DFT results

compound	symmetry	system	theory	remark	result	measured
Mg2ZnO3 (magnesium zinc oxide)	P-3m1	(11-20) slab, 9.0 Å film	DFT-r2SCAN	-	E_surf 2.18 J/m^2	-
MgSe	-	(11-20) film, about 8 Å thick, with Te for the outermost Se	PW91	-	VBM depth below vacuum 6.15 eV	-
Ga2SeS	P-3m1	2D sheet, 2 layers	PBE+D3(BJ)	-	average nearest-neighbour interatomic distance 2.409 Å; z_max − z_min of the atomic positions 12.52 Å; mean layer spacing 7.714 Å	-
InGaNAs	-	slab cut parallel to the (11-20) plane, about 7 Å thick (on the ordered crystal's own axes), with Sb for the outermost As	DFT (LDA)	-	electron affinity (EA) 4.35 eV	-
Ti2Mo2CN	I-4m2	-	PET-OMAD-S (machine-learned potential)	-	c44 88.62 GPa	-
PbSi3C4	Pmm2	neutral Pb vacancy, 32-atom cell, from the pure elements	PET-OMat-S+D3(BJ) (machine-learned potential)	-	formation enthalpy 2.36 eV	-
hexagonal lithium phosphide(10-10)	P63/mmc	7.3 Å film	DFT-PBE	doubtful: it includes the strain energy of another functional's geometry	E_surf 1.35 J/m^2	-
MgHg3Zn4S8 (magnesium mercury zinc sulfide)	R3m	-	optB88-vdW	-	directionally averaged hole effective mass (harmonic mean) 0.275 m0	-
hcp cobalt	-	substitutional Fe, under -3% of biaxial strain in the (0001) plane, 6.25% Fe	DFT-PBE	-	unit cell dimension a 2.413 Å; c-axis length 4.139 Å; mean distance between the dopant and its 12 nearest neighbours 2.469 Å; change in average atomic volume 0.798 %	-
Heusler LiPd2Ga	-	neutral Pd antisite on the Li site, 32-atom cell	DFT-PBE	doubtful	near-Fermi-level density of states (DOS, window half-width ≈ 0.4 eV) 0.365 states/eV per atom	-
rock-salt RbBr	Fm-3m	neutral Rb vacancy, 32-atom cell, Br-rich	PET-OMat-S (machine-learned potential)	-	formation enthalpy -0.81 eV	-
fcc copper(110)	-	7.6 Å film	DFT-PBEsol	-	E_surf 1.89 J/m^2	Cu (Fm-3m): mean surface energy = 1.65 J/m²
Cd2ZnHgSSe3	Pm	-	DFT-PBEsol	doubtful: the gap is so narrow that the bands may be inverted	directionally averaged hole effective mass (harmonic mean) 0.080 m0	-
rutile-type zirconia(100)	-	9.8 Å film	DFT-PBE	-	VBM depth below vacuum 7.54 eV	-
Zn15InS16 (zinc indium sulfide)	P3m1	-	DFT-HSE06	doubtful	maximum local spin moment 0.164 Bohr magnetons	-
Ga4As3P	P-43m	-	DFT-PBE	-	ρ 4.831 g/cm³; average nearest-neighbour interatomic distance 2.438 Å; unit cell dimension a 5.685 Å; mean interatomic distance between arsenic and its 4 nearest neighbouring atoms 2.478 Å; mean interatomic distance between phosphorus and its 4 nearest neighbouring atoms 2.415 Å	-
MoSTe	P63mc	2D sheet, 5 layers	DFT-HSE06	-	computed energy gap 0.00 eV	-
Sc3AlInN5 (scandium aluminum indium nitride)	Cmcm	-	DFT-PBE	-	effective mass of electrons 0.29 m0	-
Li2CdSiGe2	R3m	Li-site Zn (site 2 of 2), 1 in 8	TPSS	doubtful: it includes the strain energy of another functional's geometry	energy of substitution 1.10 eV	-
Re2B (rhenium boride)	I4/mcm	Re-site Fe, 1 in 16	DFT-r2SCAN	-	near-Fermi-level density of states (DOS, window half-width ≈ 0.4 eV) 0.505 states/eV per atom	-
Zr2O2STe	P21	-	DFT (LDA)	-	computed minimum vertical band gap 1.929 eV	-
HfNbN2 (hafnium niobium nitride)	Pmmn	(001) slab, 15.8 Å film	PET-OMAD-S (machine-learned potential)	-	E_surf 2.01 J/m^2	-
Li3PS4	I-42m	(100) surface, 5.5 Å film	PBE0@PBE	-	electron affinity (EA) 2.20 eV	-
ZrSiC2	P63mc	-	DFT-PBEsol	without LO-TO splitting	highest-frequency Γ mode without LO–TO splitting 802 1/cm	-
InGaSeTe	P1	Te-site Sb (site 1 of 2), 1 in 8	PBE+D3(BJ)	-	unit cell dimension a 4.060 Å; cell parameter along the b axis 7.096 Å; c-axis length 8.740 Å; mean distance between the dopant and its 3 nearest neighbours 2.733 Å; change in average atomic volume -0.998 %	-
Mg2Pt3O8 (magnesium platinum oxide)	R-3m	-	SevenNet-l3i5 (machine-learned potential)	-	lowest zone-centre optic mode frequency (negative when imaginary) 117.2 1/cm	-
SrCaHf2O6	I-42m	-	PBE0@PBE	-	computed energy gap 6.71 eV	-
VSnH (vanadium tin hydride)	P-6m2	(11-20) slab, 6.5 Å film	DFT-PBEsol	-	film thickness t from the outermost nuclear positions 5.185 Å; shortest nearest-neighbor distance 1.682 Å	-
ZnHgTe2 (zinc mercury telluride)	R3m	(11-20) slab, 6.8 Å film	PBEsol+D3(BJ)	-	electron affinity (EA) 4.07 eV	-
Ir-Cu-Al compound IrCuAl4	I422	neutral Cu antisite on the Ir site, 24-atom cell, from the pure elements	MACE-MPA-0 (machine-learned potential)	-	formation enthalpy 1.94 eV	-
TiVO4 (titanium vanadium oxide)	Cmmm	(100) slab, 12.9 Å film	DFT-r2SCAN	-	electron affinity (EA) 5.96 eV	-
W3MoS5Se3	Cm	-	DFT-HSE06	-	computed maximum bandgap in the neighbourhood of the Fermi energy 1.345 eV; computed gap between the highest occupied and lowest unoccupied levels 1.345 eV	-